Q: What does GGA-PBEsol give for the (010) face of yttrium tungsten nitride (YWN3) (space group C2/m) (5.3-Å-thick slab)?
A: The electron affinity is 4.59 eV.